Calculated properties

Zr<sub>4</sub>Sc<sub>2</sub>GaTe<sub>2</sub> in Amm2, no. 38 / PW91 (remark: doubtful: it includes the strain energy of another functional's geometry) / Sc<sub>6</sub>GaTe<sub>2</sub>–Zr<sub>6</sub>GaTe<sub>2</sub> mixing energy (P-62m endmembers as reference): -18.87 meV per atom